First-principles data

Crystal, Symmetry, Case, Functional, Remark, Result
MnFe4Pd4Ni intermetallic, P4mm, -, DFT-PBEsol, -, reflectance at 589 nm 63.35 %; extinction coefficient at 589 nm 3.986; refractive index at 193 nm 1.009; extinction coefficient at 193 nm 1.853
Ru3Sn4 intermetallic, R-3m, -, DFT-PBEsol, doubtful, lattice constant c 21.67 Å
CaAgTeF, P4/nmm, under uniaxial strain of +0.5% in the [001] direction, SCAN, -, calculated band gap 1.66 eV
NaCuPS4, I-4, on the lattice of AgCuPS4, DFT-PBEsol, -, calculated band gap 0.00 eV
Sr2HfIrO6, C2/m, at 10 GPa, vdW-DF-cx, -, density of states within about 0.2 eV of the Fermi level 0.530 states/eV per atom; spin polarisation near the Fermi level -14.43 %; largest spin moment on one atom 0.247 μB
In8P7Sb, P-4m2, -, r²SCAN+SOC, -, hole mass (harmonic mean over directions) 0.134 m_e
SrPdSe (strontium palladium selenide), I41md, -, PET-OMat-S (machine-learned potential), -, shear modulus (Hill average) 20.28 GPa; Young's modulus (Hill average) 54.59 GPa; elastic constant C11 85.07 GPa; elastic constant C12 35.75 GPa; elastic constant C13 47.59 GPa; elastic constant C33 107.7 GPa
Sc3Pd4Zn2 intermetallic, C2/m, -, r²SCAN+rVV10, -, density of states within about 0.2 eV of the Fermi level 0.463 states/eV per atom